At the rev-vdW-DF2 level, the band of the N-C stretch of CH2 bonded to C and N (mixed with the N-C stretch of CH3 bonded to N; the higher in wavenumber of 2 such; one mode per cell) at the reacting site before the step (O)2Hf(NEtMe)2* + H2O → (O)2Hf(NEtMe)(OH)* + HNEtMe (earlier: Hf(NEtMe)4 binds at O-H and loses NEtMe as HNEtMe, then the grafted group loses NEtMe as HNEtMe to another O-H) on a-SiO₂ terminated by OH at an areal density of 4.1 nm⁻² (1.5 nm² cell) (remark: such values missed their lab check in r2SCAN+rVV10; one small patch, and a learned potential made the glass) shows a harmonic vibrational wavenumber ν̃ of 1134 cm-1.